Computed values

Task: estimate the ωB97M-V/SMD//B3LYP-D4 result for the aqueous cleavage of the Si-N bond of Si(NH2)3-NHSiF3 (a cluster model of silicon nitride) by acid hydrolysis with H3O⁺ (3 further explicit waters, etchant at 1 mol/L, associative path) (remark: this method missed its lab check).
Answer: electronic energy of the reactant complex relative to the separated reactants -79.2 kJ/mol, electronic energy of the first intermediate relative to the separated reactants (adduct) -101.4 kJ/mol, electronic energy of the second transition state relative to the separated reactants (3 H transfers) -77.0 kJ/mol, electronic energy of the second intermediate relative to the separated reactants (adduct) -152.4 kJ/mol, electronic energy of the third transition state relative to the separated reactants (Si-O forms) -106.5 kJ/mol and electronic energy of the third intermediate relative to the separated reactants (adduct) -128.9 kJ/mol

Task: estimate the r2SCAN+rVV10 result for the reaction O-H* + MoO2Cl2 → O-MoO2Cl* + HCl at a full inhibitor layer of CF3C2H4SH (bound by CF3C2H4SH + OH* → C3H4SF3* + H2O; 2.7 per nm²), less one molecule per cell, on amorphous Al2O3 with 7.2 OH/nm² (1.11 nm² cell) (remark: not checked against measurements; from a constrained structure, not a true saddle; one patch of a glass that a learned potential made; the slab has a lower form).
Answer: transition-state energy (relative to the separated reactants) -0.19 eV and activation barrier (from the adsorbed state) 1.20 eV

Task: estimate the optB86b-vdW result for a parallel bilayer of H-MoTe2 sliding from AbA BcB to AbA CaC stacking (at -2% biaxial strain, sites lettered from the bottom, anions in capitals) (remark: not checked against measurements; sensitive to the choice of valence shells).
Answer: energy of a shear domain wall (Frenkel-Kontorova model) 0.940 eV/nm, energy of a tensile domain wall (Frenkel-Kontorova model) 1.493 eV/nm and width of a tensile domain wall (Frenkel-Kontorova model) 5.82 nm

Task: estimate the optB88-vdW//r2SCAN+rVV10 result for the reaction O-H* + MoOCl4 → O-MoOCl3* + HCl at a full inhibitor layer of acetic acid (bound by AcOH + OH* → C2H3O2* + H2O; 3.4 per nm²) on amorphous SiO2 with 4.1 OH/nm² (1.45 nm² cell) (remark: not checked against measurements; one patch of a glass that a learned potential made; the separated products may be too high; the slab has a lower form).
Answer: reaction energy (from the separated reactants to the separated products) 0.43 eV

Q: What does DFT-HSE06 give for near-interfacial V_O defect containing 2 added H atoms, m-HfO2(001) on a-SiO2 (1.5 Å into the monoclinic HfO2 from interface 1) (remark: one site in one model)?
A: The net spin moment (charge state -2) is 0.00 μB.

Q: What does a collision-limit estimate on r2SCAN-D4//PBE0-D3(BJ) give for the gas-phase reaction [Ga(NHMe)3]2 → 2 Ga(NHMe)3 (remark: not checked against measurements)?
A: The log10 of an upper bound on the high-pressure rate constant in s⁻¹ (200 °C) is 2.5, the log10 of an upper bound on the high-pressure rate constant in s⁻¹ (300 °C) is 5.5 and the log10 of an upper bound on the high-pressure rate constant in s⁻¹ (400 °C) is 7.7.

Q: What does PBEsol on r2SCAN+rVV10 geometries give for an unsupported 8-cation-layer (011) slab cleaved from ferroelectric o-ZrO2 (Pca21) (polar axis c, with 1 × (O replaced by 2 Cl) on each face per 38 Å² cell, faces named by its polarization as cut) (remark: not checked against measurements)?
A: The energy of the crystal that it was cut from relative to the bulk monoclinic (P21/c) phase is 52.3 meV per cation.

Q: What does r2SCAN+rVV10 give for a bilayer van der Waals heterostructure of WS2 on MoS2 with parallel alignment and AbA CaC stacking order (sites lettered from the bottom, anions in capitals, strained to a common lattice) (remark: not checked against measurements)?
A: The energy relative to AbA BcB stacking is -0.90 meV per unit cell, the interlayer spacing between the facing atomic planes is 3.120 Å, the electrostatic potential step (vacuum above minus below) is 85.4 mV, the interlayer shear mode of rigid layers is 19.1 cm-1, the interlayer breathing mode of rigid layers is 32.7 cm-1 and the electron transfer from the lower layer to the upper is -2.62 ×10¹² cm⁻².

Q: What does HSE06 on r2SCAN geometries give for an O atom (bonded to 3 In; 2.67 Å from the defect) at an O vacancy holding one H (charge +1; as H on metal; the missing O was bonded to 1 In, 1 Ga and 2 Zn; nearest metals Ga at 2.0 Å, Zn at 2.2 Å, Zn at 2.4 Å, In at 3.0 Å and Ga at 3.1 Å) in glassy InGaZnO4 (remark: such values missed their lab check; a learned potential made the glass)?
A: The quadrupole coupling C_Q of ¹⁷O is 5.19 MHz.

Q: What does PBE0-D3(BJ)//ωB97X-D3(BJ) give for the AlCl⁻ + O dissociation channel of electron attachment to an isolated AlOCl molecule (remark: not checked against measurements)?
A: The thermochemical threshold energy at 0 K is 3.87 eV.

Task: estimate the RPBE//rev-vdW-DF2 result for the reaction H2* + Cl* → HCl* + H* on Si-terminated MnP-type RhSi(011) (axes b < a < c).
Answer: activation barrier from the separately adsorbed reactants 1.13 eV

Task: estimate the DFT-r2SCAN result for ZrO2:Ga,Ta (3.12 and 3.12 cat%, respectively) in the monoclinic P21/c phase (stress-free, one quasi-random Zr30GaTaO64 cell) (remark: not checked against measurements).
Answer: energy relative to the polar Pca21 phase -49.7 meV per formula unit

Task: estimate the B2GP-PLYP-D3(BJ)//ωB97X-D3(BJ) result for the gas-phase dissociative electron attachment e⁻ + CoH → Co + H⁻ (remark: not checked against measurements; spin-contaminated; an electronic state is unsure).
Answer: thermochemical threshold energy at 0 K 1.34 eV

Q: What does rev-vdW-DF2 give for the reaction RuO* → Ru* + O* on Ru(10-11)?
A: The Ru-O distance in the transition state (breaking bond) is 2.36 Å, the magnitude of the transition state's imaginary frequency (rigid slab) is 181 cm-1, the net Bader charge on the adsorbate in the transition state is -0.75 e and the zero-point correction to the forward barrier is -0.02 eV.

Task: estimate the DFT-r2SCAN result for substitutional nickel (NiC) in cubic C [Fd-3m] (charge +1, 1 unpaired electron) (remark: rough, as its spin state depends on the k-points).
Answer: distance from Ni to C (the nearest C) 1.76 Å and distance from Ni to C (the 2nd to 4th nearest C) 1.76 Å

Q: What does r2SCAN-D4//ωB97X-D3(BJ) give for the gas-phase dissociative ionization e⁻ + GaCl3(NCMe) → GaCl2(NCMe) + Cl⁺ + 2 e⁻ (NCMe: acetonitrile) (remark: not checked against measurements)?
A: The thermochemical threshold energy at 0 K is 17.40 eV.